Within WC, a Pd-for-Ta substitution (Pd_Ta) in tantala (No. 65) (1-in-8 replacement) (remark: doubtful: it includes the strain energy of another functional's geometry) is found to have a substitution energy of 11.24 eV.